Computed values

PBEsol predicts that Si: silicon with 1 F and 2 Si added, structure 61b286 has a relative energy (starting structure = 0) of -0.88 eV.